{"compound": "Li2CuSn(1 1 0) slab", "space_group": "F-43m, cubic", "method": "r²SCAN", "surface energy [J/m2]": 0.8}
{"compound": "BiSbC3H6Te2Cl2", "space_group": "Pm", "method": "rev-vdW-DF2", "magnetic moment [μB/atom]": 0.0}